First-principles data

| formula | space group | method | bulk modulus B [GPa] |
|---|---|---|---|
| ordered TiSi<sub>0.75</sub>Ge<sub>0.25</sub> | P2/m | HSE06 | 140 |
| RbKH2I4 | I422 | PBEsol | 10 |
| Cu<sub>3</sub>Au<sub>5</sub>In | Cm | PET-MAD-S 1.6 (machine-learned potential) | 115 |
| YLuSc<sub>2</sub>In<sub>2</sub>O | Cmcm | SevenNet-0 (machine-learned potential) | 73 |